Computed values

La4SnGeN [Cmcm]; DFT (r2SCAN); ħω_p 2.08 eV; √⟨v_F²⟩ 3.21 ×10⁵ m/s; ρ_0λ product 38.7 ×10⁻¹⁶ Ω m²; plasma frequency along the direction where it is lowest 1.51 eV; max. plasma freq. 2.42 eV; best-axis ρλ 28.4 ×10⁻¹⁶ Ω m²
Sr2RuPt3Ge4 [P-4m2, #115]; DFT (r2SCAN); ħω_p 3.91 eV; √⟨v_F²⟩ 5.26 ×10⁵ m/s; ρ_0λ product 18.2 ×10⁻¹⁶ Ω m²; plasma frequency along the direction where it is lowest 2.66 eV; max. plasma freq. 4.41 eV; best-axis ρλ 14.3 ×10⁻¹⁶ Ω m²
CaLa3Ga4 [P4/mmm, #123]; DFT (r2SCAN); ħω_p 3.58 eV; √⟨v_F²⟩ 4.39 ×10⁵ m/s; ρ_0λ product 19.1 ×10⁻¹⁶ Ω m²; plasma frequency along the direction where it is lowest 3.48 eV; max. plasma freq. 3.77 eV; best-axis ρλ 17.4 ×10⁻¹⁶ Ω m²
Sr2Pt4Zn3In [P-4m2]; DFT (r2SCAN); ħω_p 4.24 eV; √⟨v_F²⟩ 6.57 ×10⁵ m/s; ρ_0λ product 19.0 ×10⁻¹⁶ Ω m²; plasma frequency along the direction where it is lowest 3.56 eV; max. plasma freq. 4.54 eV; best-axis ρλ 16.6 ×10⁻¹⁶ Ω m²
La4P2SeBr [P2/m]; r2SCAN+rVV10; ħω_p 3.29 eV; √⟨v_F²⟩ 5.29 ×10⁵ m/s; ρ_0λ product 25.5 ×10⁻¹⁶ Ω m²; plasma frequency along the direction where it is lowest 2.52 eV; max. plasma freq. 3.63 eV; best-axis ρλ 21.4 ×10⁻¹⁶ Ω m²
As3P [Cmcm]; DFT (r2SCAN); ħω_p 2.67 eV; √⟨v_F²⟩ 8.87 ×10⁵ m/s; ρ_0λ product 67.2 ×10⁻¹⁶ Ω m²; plasma frequency along the direction where it is lowest 1.67 eV; max. plasma freq. 3.92 eV; best-axis ρλ 35.3 ×10⁻¹⁶ Ω m²
Y3Ni4Ge4 [Immm, #71]; DFT (r2SCAN); ħω_p 3.79 eV; √⟨v_F²⟩ 3.92 ×10⁵ m/s; ρ_0λ product 14.2 ×10⁻¹⁶ Ω m²; plasma frequency along the direction where it is lowest 3.13 eV; max. plasma freq. 4.29 eV; best-axis ρλ 10.5 ×10⁻¹⁶ Ω m²
LaFe12B6 [R-3m]; DFT (r2SCAN); ħω_p 2.94 eV; √⟨v_F²⟩ 2.36 ×10⁵ m/s; ρ_0λ product 16.3 ×10⁻¹⁶ Ω m²; plasma frequency along the direction where it is lowest 2.80 eV; max. plasma freq. 3.20 eV; best-axis ρλ 12.7 ×10⁻¹⁶ Ω m²
PrPd2Si [Pnma]; DFT (r2SCAN); ħω_p 2.35 eV; √⟨v_F²⟩ 3.12 ×10⁵ m/s; ρ_0λ product 29.7 ×10⁻¹⁶ Ω m²; plasma frequency along the direction where it is lowest 1.70 eV; max. plasma freq. 2.62 eV; best-axis ρλ 23.9 ×10⁻¹⁶ Ω m²
ScHf4Zr3N8 [R-3m, #166]; DFT (r2SCAN); ħω_p 6.83 eV; √⟨v_F²⟩ 8.36 ×10⁵ m/s; ρ_0λ product 9.33 ×10⁻¹⁶ Ω m²; plasma frequency along the direction where it is lowest 6.82 eV; max. plasma freq. 6.83 eV; best-axis ρλ 9.27 ×10⁻¹⁶ Ω m²
NiPt [C2/m]; DFT (r2SCAN); ħω_p 6.05 eV; √⟨v_F²⟩ 4.39 ×10⁵ m/s; ρ_0λ product 7.34 ×10⁻¹⁶ Ω m²; plasma frequency along the direction where it is lowest 5.44 eV; max. plasma freq. 6.81 eV; best-axis ρλ 6.04 ×10⁻¹⁶ Ω m²
Ti3NbN4 [Pm-3m]; DFT (r2SCAN); ħω_p 8.30 eV; √⟨v_F²⟩ 7.75 ×10⁵ m/s; ρ_0λ product 5.65 ×10⁻¹⁶ Ω m²
Hf2TiC2 [Pmmn, #59]; DFT (r2SCAN); ħω_p 2.20 eV; √⟨v_F²⟩ 2.65 ×10⁵ m/s; ρ_0λ product 31.4 ×10⁻¹⁶ Ω m²; plasma frequency along the direction where it is lowest 0.88 eV; max. plasma freq. 2.94 eV; best-axis ρλ 19.2 ×10⁻¹⁶ Ω m²
HfTi3Al3 [P63/m, #176]; DFT (r2SCAN); ħω_p 1.97 eV; √⟨v_F²⟩ 2.23 ×10⁵ m/s; ρ_0λ product 30.1 ×10⁻¹⁶ Ω m²; plasma frequency along the direction where it is lowest 1.68 eV; max. plasma freq. 2.44 eV; best-axis ρλ 19.7 ×10⁻¹⁶ Ω m²
U3Pd20Si6 [Fm-3m, #225]; DFT (r2SCAN); ħω_p 1.32 eV; √⟨v_F²⟩ 1.91 ×10⁵ m/s; ρ_0λ product 60.2 ×10⁻¹⁶ Ω m²
YNi2In4 [Pnma, #62]; DFT (r2SCAN); ħω_p 4.05 eV; √⟨v_F²⟩ 5.40 ×10⁵ m/s; ρ_0λ product 17.1 ×10⁻¹⁶ Ω m²; plasma frequency along the direction where it is lowest 2.35 eV; max. plasma freq. 5.66 eV; best-axis ρλ 9.08 ×10⁻¹⁶ Ω m²